{"formula": "Cr(CO)5(N2)(g) dissociating to Cr(CO)5(g) and N2(g)", "xc": "r²SCAN-D4//ωB97X-D3(BJ)", "remark": "not checked against measurements", "BDE at 0 K [eV]": 1.02}
{"formula": "hexagonal La2O3", "case": "Si dopant on a La site next to a Zr dopant on a La site, charge +2, C1 but nearly Cs symmetry, local vibrational mode: the highest of 4 found about its light atoms, mainly a stretch of O-Si", "xc": "PBEsol at r²SCAN's lattice", "remark": "its lab check passed, but had no case like this", "harmonic vibrational frequency [cm-1]": 858}
{"formula": "a 6-atom Mg cluster on Mo(110)", "case": "lowest heaped or upright form", "xc": "r²SCAN+rVV10", "smallest Mg-Mg separation within the cluster [Å]": 2.92, "min. distance to a surface molybdenum atom [Å]": 2.80, "overall charge state of the cluster from Bader charge analysis [e]": 5.06, "net Hirshfeld spin moment of the cluster [μB]": 0.0, "adhesion energy relative to the free cluster frozen in its supported geometry (positive = bound) [eV]": 10.64}
{"formula": "HCOOH* → CHOH* + O* on EtCp-precovered Ir(111) (1.9 EtCp/nm²)", "case": "lateral cell area: 1.61 nm²", "xc": "optB88-vdW//rev-vdW-DF2", "remark": "the same calculation in rev-vdW-DF2 missed its lab check on clean surfaces' barriers; it binds differently on the clean surface; the clean surface's cell may differ in width", "ETS(covered) − ETS(clean), both relative to the gas phase [eV]": 0.00}
{"formula": "GaN", "case": "Li dopant on a Ga site next to a Mn dopant on a Ga site, charge -2, spin 2, about Cs symmetry, nucleus: Mn with 4 N at 1.85 to 2.04 Å, part of the defect and with the most spin", "xc": "r²SCAN on HSE06 geometries", "remark": "not checked against measurements", "CQ(⁵⁵Mn) [MHz]": -13.0}
{"formula": "ceria (CeO2)", "sg": "Fm-3m, No. 225", "case": "B dopant on an O site", "xc": "r²SCAN", "r_min(B–O), charge state q = +5 [Å]": 1.39, "boron displacement from the lattice site in the +5 charge state [Å]": 1.47}
{"formula": "gas-phase dissociative ionization e⁻ + NiMe2(tmeda) → NiMe2⁺ + tmeda + 2 e⁻", "case": "tmeda: tetramethylethylenediamine", "xc": "ωB97M-V//ωB97X-D3(BJ)", "remark": "not checked against measurements", "minimum energy thermochemically required for the reaction at 0 K [eV]": 9.43}
{"formula": "gaseous LaH(NEtMe)2", "case": "name: bis(ethylmethylamido)hydridolanthanum", "xc": "ωB97M-V//ωB97X-D3(BJ)", "remark": "not checked against measurements", "IP_vert [eV]": 7.48, "adiabatic ionization energy (AIE) [eV]": 6.75, "electron affinity at the fixed neutral geometry [eV]": 0.16, "adiabatic electron affinity [eV]": 0.32, "VDE (anion) [eV]": 0.48}